Computed values

| Formula | Case | Theory | Remark | Base-10 logarithm of the forward rate per unoccupied site in s⁻¹, from the gas at 1 Torr, 25 °C | Base-10 logarithm of the forward rate per unoccupied site in s⁻¹, from the gas at 1 Torr, 250 °C | Base-10 logarithm of the forward rate per unoccupied site in s⁻¹, from the gas at 1 Torr, 600 °C | log10 of the rate constant (s⁻¹) from the adsorbed state at 25 °C | log10 of the rate constant (s⁻¹) from the adsorbed state at 250 °C | log10 of the rate constant (s⁻¹) from the adsorbed state at 600 °C |
|---|---|---|---|---|---|---|---|---|---|
| a-HfO₂ surface, no adsorbates | etch step SF6(g) → F (on 1 Hf) + SF5 (on 1 Hf and 1 O) (SF6 breaking its S-F bond), 1.19 nm² cell | transition-state theory on rev-vdW-DF2//r²SCAN+rVV10 | not checked against measurements; a lower path may exist; one patch of a glass that a learned potential made | -7.8 | -2.8 | 0.1 | -2.2 | 4.8 | 8.6 |